First-principles data

LDA gives trigonal intermetallic Ba2SrHg3 (space group P-3m1) (remark: doubtful: it includes the strain energy of another functional's geometry) a SrHg–BaHg mixing energy (Pm-3m endmembers as reference) of 4.567 meV/atom.